Computed values

Q: What does r2SCAN+rVV10 give for CsGaAl2Sb2Se2 (space group I-4m2)?
A: The enthalpy of formation is -0.71 eV per atom.

Q: What does HSE06 hybrid DFT give for KNa11Rh6F36 (space group P321)?
A: The enthalpy of formation is -2.27 eV per atom.

Task: estimate the r2SCAN meta-GGA result for V2SiC (space group P63/mmc).
Answer: enthalpy of formation -0.59 eV per atom

Q: What does r2SCAN meta-GGA give for Ca2UN3 (space group C2/m)?
A: The enthalpy of formation is -1.58 eV per atom.

Task: estimate the HSE06 hybrid DFT result for Ho2MgGeO6 (space group Pmc21).
Answer: enthalpy of formation -2.96 eV per atom

Task: estimate the r2SCAN+rVV10 result for Pb21IrV6O28(PO4)7 (space group R3).
Answer: enthalpy of formation -2.00 eV per atom

Task: estimate the r2SCANh result for In12Ga11Sn2P23 (space group Pmm2).
Answer: enthalpy of formation -0.39 eV per atom

Q: What does r2SCAN+rVV10 give for LiCaCuSnS4 (space group I-4)?
A: The enthalpy of formation is -1.11 eV per atom.

Task: estimate the r2SCAN meta-GGA result for Ru3IrGa3Si2 (space group I4mm).
Answer: enthalpy of formation -0.48 eV per atom

Task: estimate the r2SCAN meta-GGA result for Ca12Hf5GeO24 (space group P-1).
Answer: enthalpy of formation -3.38 eV per atom

Q: What does r2SCAN meta-GGA give for SrYPd6B (space group F-43m)?
A: The enthalpy of formation is -0.72 eV per atom.

Task: estimate the r2SCAN+U result for GeV2O4(OH)2 (space group Pnma).
Answer: enthalpy of formation -1.98 eV per atom

Task: estimate the r2SCAN+rVV10 result for Ba3NiScSiO4 (space group P4/nmm).
Answer: enthalpy of formation -2.57 eV per atom

Task: estimate the HSE06 hybrid DFT result for RbAgGeF6 (space group F-43m).
Answer: enthalpy of formation -2.42 eV per atom

Task: estimate the r2SCAN meta-GGA result for anti-K2NiF4-type Sr4Sb2O.
Answer: enthalpy of formation -1.82 eV per atom

Q: What does r2SCAN meta-GGA give for TiPt2Zn (space group I4/mmm)?
A: The enthalpy of formation is -0.91 eV per atom.

Task: estimate the r2SCAN meta-GGA result for LaAsN2 (space group P21/c).
Answer: enthalpy of formation -0.82 eV per atom

Q: What does r2SCAN+rVV10 give for LiSr10Au3O15 (space group Cm)?
A: The enthalpy of formation is -2.33 eV per atom.

Q: What does r2SCAN meta-GGA give for RbNdS2 (space group P63mc)?
A: The enthalpy of formation is -2.09 eV per atom.

Task: estimate the r2SCAN meta-GGA result for Nb3Ga (space group P4/mmm).
Answer: enthalpy of formation -0.21 eV per atom

Q: What does r2SCAN meta-GGA give for Fe2Co4PdPt8Al (space group P4/mmm)?
A: The enthalpy of formation is -0.32 eV per atom.

Q: What does HSEsol give for MgBe2F6 (space group C2)?
A: The enthalpy of formation is -3.48 eV per atom.

Q: What does r2SCAN+rVV10 give for ScRhTe (space group F-43m)?
A: The enthalpy of formation is -1.20 eV per atom.

Task: estimate the r2SCAN+rVV10 result for CsLaMgTe3 (space group Cmcm).
Answer: enthalpy of formation -1.52 eV per atom